DFT results

We ran PBEsol on r²SCAN geometries on dissolved Sb in TiC (Fm-3m) (rich limits set by the pure elements or spontaneous vacancies, ignoring other compounds) (remark: the same calculation in r2SCAN missed its lab check) and found that its activation energy for C-vacancy-mediated diffusion at equilibrium under Ti-rich conditions, referenced to the most stable site is 2.73 eV and its equilibrium E$_{a}$ for C-vacancy-assisted diffusion from the ground-state site, C-rich is 4.60 eV.
We ran PBEsol on r²SCAN geometries on dissolved Sn in WC (P-6m2) (rich limits set by the pure elements or spontaneous vacancies, ignoring other compounds) (remark: the same calculation in r2SCAN missed its lab check; this route is in doubt) and found that its activation energy for C-vacancy-mediated diffusion at equilibrium under W-rich conditions, referenced to the most stable site is 8.75 eV and its equilibrium E$_{a}$ for C-vacancy-assisted diffusion from the ground-state site, C-rich is 10.22 eV.
We ran r2SCAN on dissolved Rh in HfC (Fm-3m) (rich limits set by the pure elements or spontaneous vacancies, ignoring other compounds) (remark: this method missed its lab check) and found that its activation energy for C-vacancy-mediated diffusion at equilibrium under Hf-rich conditions, referenced to the most stable site is 3.01 eV and its equilibrium E$_{a}$ for C-vacancy-assisted diffusion from the ground-state site, C-rich is 7.07 eV.